{"formula": "CsBi2F7", "sg": "Cmmm", "xc": "r2SCAN", "remark": "doubtful", "average electron effective mass [mₑ]": 0.63}
{"formula": "Hg2 Mg1 S4 Zn1 (112̄0) surface", "sg": "R3m, rhombohedral", "case": "4.0-Å-thick slab", "xc": "HSE06", "computed lowest direct band-gap energy E_dir [eV]": 3.280}
{"formula": "ZnSe", "sg": "P42/mnm", "case": "(110) surface, 12.1 Å film", "xc": "HSE06", "remark": "doubtful: the cell's symmetry or starting geometry may have kept it from a lower structure", "computed electronic band gap [eV]": 0.4, "measured": "bulk ZnSe (F-43m): band gap 2.69 eV (direct)"}
{"formula": "As4 Pt4 Zr3", "sg": "I4̄2m, tetragonal", "xc": "PET-MAD-S 1.6 (machine-learned potential)", "E_form [eV atom⁻¹]": -0.9}
{"formula": "Se4 Ti5", "sg": "I4/m, tetragonal", "case": "Y substituting for Ti (12-fold site), 1/15 substitution", "xc": "SOGGA11", "remark": "doubtful: it includes the strain energy of another functional's geometry", "substitution energy [eV]": 1.3}
{"formula": "P2 S3 Sn1 Y6", "sg": "P1̄, triclinic", "case": "neutral interstitial H atom, 36-atom simulation cell", "xc": "HSE06", "density of states within about 0.4 eV of the Fermi energy [states/eV per atom]": 0.259}
{"formula": "Ga2 In2 S5 Se1", "sg": "C2, monoclinic", "case": "neutral S vacancy defect (site 1 of 3), 30-atom simulation cell", "xc": "PBE0", "computed width of the largest electronic gap close to EF [eV]": 1.888, "computed E_LUMO − E_HOMO [eV]": 1.888}
{"formula": "Ag2 Ge4 Hf1 Nb1", "sg": "Imma, orthorhombic", "xc": "HSE06", "remark": "doubtful: it includes the strain energy of another functional's geometry", "energy of mixing ΔE_mix (reference states: HfAgGe₂ and NbAgGe₂, both in space group P4/nmm) [meV/atom]": -4.911}
{"formula": "N5 Nb1 Y4 (110) surface", "sg": "I4, tetragonal", "case": "15.8-Å-thick slab", "xc": "r2SCAN", "specific surface energy [J/m^2]": 1.8}
{"formula": "Nb5Au2", "sg": "I4/mmm", "case": "neutral Nb-on-Au antisite, 35-atom cell", "xc": "optB88-vdW", "density of states within about 0.4 eV of the Fermi energy [states/eV per atom]": 0.936}
{"formula": "In1 Pd2", "sg": "Pnma, orthorhombic", "case": "Au substituting for Pd (site 1 of 2), 1/16 substitution", "xc": "optPBE-vdW", "density of states within about 0.4 eV of the Fermi energy [states/eV per atom]": 0.369}
{"formula": "Bi2 Ca1 S4", "sg": "R3̄m, rhombohedral", "case": "isolated sheet, 1-layer", "xc": "r²SCAN+D3(BJ)", "computed electronic band gap [eV]": 2.0}
{"formula": "Mo1 Nb2 S8 Ta1", "sg": "Cm, monoclinic", "case": "neutral Ta-on-Nb antisite defect (site 1 of 2), 24-atom simulation cell", "xc": "r²SCAN+rVV10+SOC", "density of states within about 0.4 eV of the Fermi energy [states/eV per atom]": 0.514}
{"formula": "Ba4 Br1 H1 N2 (112̄0) surface", "sg": "R3̄m, rhombohedral", "case": "4.0-Å-thick slab", "xc": "r²SCAN+D3(BJ)-ATM", "ionization energy [eV]": 2.2}
{"formula": "VNbO4", "sg": "C2/m", "xc": "HSE06", "E_form [eV atom⁻¹]": -2.8}
{"formula": "Au5 Pd5 Sc2", "sg": "C2/m, monoclinic", "case": "neutral Au vacancy defect (next to 2 Au, 8 Pd and 2 Sc), 36-atom simulation cell", "xc": "TM", "density of states within about 0.4 eV of the Fermi energy [states/eV per atom]": 0.343}
{"formula": "MoGe2", "sg": "P6222", "case": "(0001) surface, 6.7 Å film", "xc": "HSE06", "computed electronic band gap [eV]": 0.0, "measured": "bulk MoGe2 (phase not stated): band gap 0 eV (metallic, no gap)"}
{"formula": "C7 Ta5 Ti1 W1", "sg": "R3m, rhombohedral", "case": "Nb substituting for Ta (site 5 of 5), 20% Nb-doped", "xc": "HSE06", "density of states within about 0.4 eV of the Fermi energy [states/eV per atom]": 0.278}
{"formula": "Al2 La1 Pt1 Rh1 (100) surface", "sg": "P4/nmm, tetragonal", "case": "8.7-Å-thick slab", "xc": "r2SCAN", "avg. NN distance rNN [Å]": 2.573, "film thickness t from the outermost nuclear positions [Å]": 6.872, "smallest interatomic separation [Å]": 2.391}
{"formula": "YMnC2", "sg": "P63/mmc", "case": "(11-20) surface, 5.0 Å film", "xc": "HSE06", "remark": "doubtful: it includes the strain energy of another functional's geometry", "specific surface energy [J/m^2]": 2.1}
{"formula": "Al2 Rh1 Ru1", "sg": "P4/mmm, tetragonal", "xc": "PET-OMat-S (machine-learned potential)", "B0 [GPa]": 192}
{"formula": "Ag1 Ga2 Nb1", "sg": "P4/mmm, tetragonal", "xc": "r2SCAN", "density of states within about 0.4 eV of the Fermi energy [states/eV per atom]": 0.280}
{"formula": "diamond (C)", "case": "substitutional Ni, 1/54 substitution", "xc": "r2SCAN", "reflectance (589 nm) [%]": 17.23, "index of refraction at 589 nm": 2.419, "Im(ñ) at 589 nm": 0.008, "index of refraction at 193 nm": 2.849, "Im(ñ) at 193 nm": 0.220}
{"formula": "Er1 Si1 Ti1", "sg": "P4/nmm, tetragonal", "xc": "r2SCAN", "computed electronic band gap [eV]": 0.0}